Computed values

Cu2GdLiF8 (space group I422) was studied in r²SCAN+U, where its modulus of the gadolinium nuclear quadrupole coupling e²Qq/h equals 287 MHz, its highest-frequency Gd NQR line equals 143 MHz, its electric field gradient V_zz at Cu equals -17.1 ×10²¹ V/m², its EFG asymmetry parameter η at the Cu site equals 0.03, its modulus of the copper nuclear quadrupole coupling e²Qq/h equals 90.7 MHz and its highest-frequency Cu NQR line equals 45.4 MHz.
IrCu3Zn (space group P21/m) was studied in r2SCAN meta-GGA, where its N(E_F) equals 0.40 per eV per atom.